Calculated properties

Formula  Space group  Case  Functional  Result
monoclinic MgCo₃O₆  C2/m  substitutional Ni on the Co site (site 1 of 2), substituted fraction x = 1/9  r2SCAN  DOS near E_F (about ±0.4 eV) 0.470 states/eV per atom; spin polarization around the Fermi energy -49.83 %; total magnetic moment per cell 2 μ_B; largest atomic spin magnetic moment 0.298 μ_B
hexagonal Hf₆InPb  P-6m2  -  PBEsol  DOS near E_F (about ±0.4 eV) 0.796 states/eV per atom; Voigt–Reuss–Hill shear modulus 44.77 GPa; Hill-averaged Young's modulus 118.8 GPa; Γ-point frequency of the computational cell's topmost phonon branch 154.0 cm-1; ν (Hill average) 0.327; longitudinal sound speed in the polycrystalline material 3.577 km s⁻¹
monoclinic Ga₂Al₄N₅As  Cm  neutral N vacancy defect (site 3 of 5), 24 atoms per supercell  HSE06  DOS near E_F (about ±0.4 eV) 0.114 states/eV per atom
orthorhombic Mg₄La₂IrCu  Amm2  neutral Ir antisite on the Mg site (next to 1 Cu, 2 Ir, 5 La and 4 Mg), 24 atoms per supercell  N12  DOS near E_F (about ±0.4 eV) 0.636 states/eV per atom
tetragonal HfFe₂Al  P4/mmm  -  BEEF-vdW  DOS near E_F (about ±0.4 eV) 1.040 states/eV per atom; spin polarization around the Fermi energy -39.11 %; largest atomic spin magnetic moment 0.401 μ_B
Sc3Ru2Ni  P4/mmm  neutral H interstitial, 24-atom cell  HSE06  DOS near E_F (about ±0.4 eV) 0.322 states/eV per atom
PdWP2  P63/mmc  C substituting for P, 1 in 16  PBEsol  DOS near E_F (about ±0.4 eV) 0.286 states/eV per atom
cubic Ta₃Sn  Pm-3n  -  r2SCAN+D3(BJ)-ATM  DOS near E_F (about ±0.4 eV) 0.927 states/eV per atom
tetragonal Ti₃WZn₂  P4/mmm  substitutional Au on the Zn site, substituted fraction x = 1/8  HSEsol  DOS near E_F (about ±0.4 eV) 0.599 states/eV per atom
rhombohedral Ta₃W₂Mo₃  R-3m  substitutional Sc on the Ta site, substituted fraction x = 1/12  HSE06  DOS near E_F (about ±0.4 eV) 0.552 states/eV per atom
VMoRu6  Amm2  -  LDA  DOS near E_F (about ±0.4 eV) 1.116 states/eV per atom
ScZrCoZn  F-43m  Hf substituting for Zr, 12.5% Hf  r2SCAN  DOS near E_F (about ±0.4 eV) 0.558 states/eV per atom; spin polarization around the Fermi energy 17.33 %; total magnetic moment per cell 5.118 μ_B; largest atomic spin magnetic moment 1.597 μ_B